Na2CeAs2 (P-3m1) by DFT-HSE06 => theoretical Eg^dir 1.58 eV
CaAl₂F₈ (C222) by DFT-HSE06 => theoretical Eg^dir 9.01 eV, mass density 2.46 g/cm³, formation energy ΔEcp relative to the most competing phases 67 meV atom⁻¹
Co₃CrO₄(OH)₄ (P2₁2₁2₁) by DFT-HSE06 => theoretical Eg^dir 3.50 eV
Cs₃Cd₂F₇ (I4/mmm) by DFT-HSE06 => theoretical Eg^dir 6.83 eV
NaTlAg₂F₆ (P2₁/c) by DFT-HSE06 => theoretical Eg^dir 2.69 eV
barite-type KClO₄ by DFT-HSE06 => theoretical Eg^dir 8.18 eV [expt.: band gap 6.0 eV (approximate value)]
Ca(BF₄)Br (R3m) by DFT-HSE06 => theoretical Eg^dir 6.39 eV
PbC₂O₄ (P4₂/mnm) by DFT-HSE06 => theoretical Eg^dir 3.66 eV
Sr₂Lu₆O₁₁ (Fdd2) by DFT-HSE06 => theoretical Eg^dir 4.95 eV, mass density 8.83 g/cm³, formation energy ΔEcp relative to the most competing phases 64 meV atom⁻¹
AgSbBr₄ (P2/m) by DFT-HSE06 => theoretical Eg^dir 2.24 eV
Li₂Mg(CO₃)₂ (P1̄) by DFT-HSE06 => theoretical Eg^dir 7.50 eV
Cs₂AgPS₄ (Fddd) by DFT-HSE06 => theoretical Eg^dir 3.68 eV
Ra₂SrTeF₄ (P4/mmm) by r²SCANh => theoretical Eg^dir 3.30 eV, mass density 6.43 g/cm³, formation energy ΔEcp relative to the most competing phases 28 meV atom⁻¹
MnTe (P4/nmm) by DFT-r2SCAN => theoretical Eg^dir 2.06 eV [expt.: MnTe (NiAs type, P63/mmc): smallest direct gap 1.3 eV (approximate)]
SrZrO₃ (P4/mbm) by DFT-HSE06 => theoretical Eg^dir 5.06 eV
CsBiTiS₄ (P2₁) by DFT-HSE06 => theoretical Eg^dir 2.89 eV